Crystal  Symmetry  Case  Theory  Remark  Result
aluminum nitride  -  Ca incorporated on the Al sublattice adjacent to Zr incorporated on the Al sublattice, charge -1, spin 1/2, about Cs symmetry, nucleus: Zr with 5 N at 2.07 to 2.73 Å, part of the defect and with the most spin  r²SCAN on HSE06 geometries  hardly checked against measurements for such a metal; the orbital term is left out, and may be large; the isotropic part lacks core polarization; in a test radical the isotropic part was over 25% off the all-electron value  axial ⁹¹Zr hyperfine coupling b (A∥ = a + 2b) -9.86 MHz
substrate-free HfO2 film 6 cation layers thick, cut parallel to the (100) plane of the monoclinic P21/c crystal  -  O-to-N exchange at 3:2, 1× per face per 27 Å² cell  one-shot HSE06 on r²SCAN+rVV10 orbitals and geometries  this method missed its lab check; the k-mesh can miss a band edge  ionisation energy (from the bulk band edge, mean of both faces) 6.70 eV
ZnO(0001) (wurtzite, hydroxylated, 5.6 bridging OH/nm²)  -  O atom (bonded to C, and to 2 Zn of the surface) of intact adsorbed hexafluoroacetylacetone (enol), 0.92 nm⁻² coverage  HSE06 ΔSCF on r²SCAN+rVV10 geometries  not checked against measurements; the slab has an unscreened polarization field; a bond of the surface opens  core-level O 1s binding-energy shift (relative to O bonded to C in gaseous Hhfac) -4.52 eV
amorphous InGaZnO4 (cooled at 3 K/ps)  -  Zn atom (bonded to 4 O; 3.60 Å from the defect) at an O vacancy holding one H (charge -1; as H on metal; the missing O was bonded to 3 Ga; nearest metals Ga at 1.7 Å, Ga at 2.0 Å, Ga at 2.2 Å, Ga at 3.0 Å and Zn at 3.3 Å)  DFT (r2SCAN)  not checked against measurements; a learned potential made the glass; metals trap two of the electrons, and in HSE06 such forms are almost never as stable as charge +1; without the cell's charged background, about 0.2 eV higher per unit of positive charge; with the core hole its sign may differ  initial-state Zn 1s binding-energy shift (relative to its element's mean in the defect-free film) 0.03 eV; initial-state Zn 1s binding-energy shift (relative to the same atom without the defect) -0.31 eV
excess Ga atom in non-crystalline Ta2O5  -  defect charge +3, ensemble average over cells  DFT (r2SCAN)  a learned potential made the glass  Bader charge of Ga (at the start of migration) 2.02 e; net spin moment (at the start of migration) 0.0 μB; distance from Ga to its nearest atom (at the start of migration) 1.82 Å; strain energy of the glass (at the start of migration) 5.04 eV
wurtzite GaN  P63mc  B on Ga's site next to Fe on Ga's site, charge +1, spin 3, about C1 symmetry, nucleus: B with 3 N at 1.52 to 1.53 Å, part of the defect, 3.16 Å from the atom with the most spin  DD-PBE0 on HSE06 geometries  a state with opposed spins is lower; not HSE06's ground state  isotropic ¹¹B hyperfine coupling a 1.28 MHz; axial ¹¹B hyperfine coupling b (A∥ = a + 2b) 0.61 MHz; quadrupole coupling eQVzz/h of ¹¹B 3.65 MHz; net spin on the atom (in its Voronoi cell) 0.013 electrons
6-coordinate surface site on α-AlF3(01-12)  -  reaction Al* + F* + CF3COOH(g) → Al(CF3COO)* + HF(g) at a top Al atom (originally bonded to 6 F), surface area of 1.92 nm² per cell  HSE06-D3(BJ)//r²SCAN+rVV10  not checked against measurements  reaction energy of the ligand's uptake -1.00 eV
BiSbTe3  P2/m  Mn incorporated on the Bi sublattice, alloy with ordered site occupancies  DD-RSH-CAM  a further charge may be stable; this method missed its lab check  highest stable charge 0.00 e; lowest stable charge -1 e
Zr_Si in Ti5Si3(0001) (Si/Ti-terminated, site depth 2.6 Å)  -  -  r²SCAN+rVV10 on rescaled rev-vdW-DF2 geometries  the same calculation in rev-vdW-DF2 missed its lab check on pure metals; the slab may have a lower magnetic state  substitution energy (Zr taken from solid Zr, Si returned to solid Si) 3.83 eV; segregation energy (from the like site 5.1 Å deep, negative if this site is favored) -0.34 eV
aqueous [Fe(C3H2O4)2(H2O)2]⁻ + C3H2O4²⁻ ⇌ [Fe(C3H2O4)3]³⁻ + 2 H2O  -  ligand, in any protonation state: malonate  PBE0-D3(BJ)/SMD//B3LYP-D4 with 12 explicit outer waters  the same calculation in ωB97M-V/SMD missed its lab check; the method's mean absolute error on like measurements is 3.3 log units  log10 of the binding constant at 25 °C 1.0
tetragonal SrTiO3  I4/mcm  Al on Ti's site next to interstitial H, charge 0, C1 but nearly Cs symmetry, atom: the defect's H, with 1 O, 1 Ti and 2 Sr as neighbours  DFT (r2SCAN)  the perfect host has unstable modes in r2SCAN  single-atom (Einstein) wavenumber (stiffest axis, with all other atoms held) 3489 cm-1; single-atom (Einstein) wavenumber (middle axis, with all other atoms held) 963 cm-1; single-atom (Einstein) wavenumber (softest axis, with all other atoms held) 785 cm-1
m-zirconia  -  N incorporated on the O sublattice adjacent to N incorporated on the O sublattice, charge -1, spin 1/2, on the O site with 4 Zr at a mean 2.21 Å and the O site with 4 Zr at a mean 2.21 Å, about Ci symmetry, nucleus: O with 4 Zr at 2.15 to 2.26 Å, 2.73 Å from the atom with the most spin, mean of 2 alike  DD-PBE0 on HSE06 geometries  this charge is never the stable one  isotropic ¹⁷O hyperfine coupling a -0.87 MHz; axial ¹⁷O hyperfine coupling b (A∥ = a + 2b) -1.18 MHz; quadrupole coupling eQVzz/h of ¹⁷O -0.73 MHz; net spin on the atom (in its Voronoi cell) 0.005 electrons
(101) surface of α-cristobalite SiO2 with 4.9 Q³ silanols per nm²  -  reaction O-H* + Ti(NEtMe)4 → O-Ti(NEtMe)3* + HNEtMe (first ligand exchange), in-plane supercell area of 1.63 nm²  r²SCAN+rVV10  -  change in the cell's outward dipole (after the step, with any gaseous product gone, from the surface before the step) 0.78 e Å
Zr on Si's site near the interface of Hf0.5Zr0.5O2/SiO2 on Si(001)  -  2.5 Å into the amorphous SiO2 from interface 4, the lower (001) face of Si against SiO2, at a site bonded to 4 O, Fermi level at the VBM of Si, against hcp Zr and Si  HISS  one site in one model; a hybrid's energy for a metal is a doubtful reference; not checked against measurements  formation energy (charge 0) -1.23 eV
the second transition state in the aqueous cleavage of the Si-N bond of Si(NH2)2F-N(SiH3)2 (a cluster model of silicon nitride) by HO2⁻ (keeping its O-O bond)  -  3 further explicit waters, etchant at 1 mol/L, associative path; at this point: H transfer  ωB97M-V/SMD//B3LYP-D4  -  Si-N Wiberg bond order (bond to the leaving group) 0.71; intrinsic atomic orbital charge on the central Si 1.79 e; intrinsic atomic orbital charge on the leaving N -1.31 e
MoOCl4 on B-precovered Mo(321) (16.2 B/nm²)  -  in-plane cell area 1.11 nm²  r²SCAN+rVV10//rev-vdW-DF2  the same calculation in rev-vdW-DF2 missed its lab check on clean surfaces; it may split as it lands; the search may have missed a lower arrangement of the layer  adsorption energy (negative if bound) -4.00 eV; change in adsorption energy from the clean surface (positive if weaker) 3.59 eV